Task: estimate the transition-state theory on r2SCAN+rVV10 result for the reaction Mo(CO)6 → Mo(CO)5* + CO* at a full inhibitor layer of CF3COOH (bound by CF3COOH → C2OF3* + O* + ½ H2; 3.9 per nm²) on clean (110) surface of molybdenum (surface cell area 1.54 nm², p = 10 Pa) (remark: not checked against measurements; from a constrained structure, not a true saddle; with estimated vibrations).
Answer: Arrhenius activation energy referenced to the adsorbed state at 250 °C 1.11 eV, log10 of the first-order pre-exponential factor for reaction of the adsorbed species in s⁻¹ at 250 °C 9.0, log10 of the surface reaction rate constant relative to the adsorbed state, k in s⁻¹, T = 250 °C -1.8, lg(k_rev/s⁻¹), T = 250 °C 5.8 and lg(rf / s⁻¹) per site, reverse reaction excluded, T = 250 °C -8.9

Task: estimate the RPBE//rev-vdW-DF2 result for the reaction Al(Me-amd)(CH3)2* → Al(CH3)2* + Me-amd* on Ni(111) (Me-amd: N,N'-dimethylacetamidinate).
Answer: energy of the activated complex relative to the reactant in the gas phase 0.80 eV

Task: estimate the rev-vdW-DF2 result for CCHCHCCHC adsorbed on Rh(111) (remark: this method missed its lab check).
Answer: E_form using CH4 gas and H2 gas as references 6.13 eV

Q: What does PBEsol on r2SCAN geometries give for Cu in solid solution in wolfram [Im-3m, #229] (remark: the same calculation in r2SCAN missed its lab check on differences between solutes)?
A: The equilibrium vacancy-mechanism diffusion activation energy Q, measured from its lowest-energy site is 4.99 eV.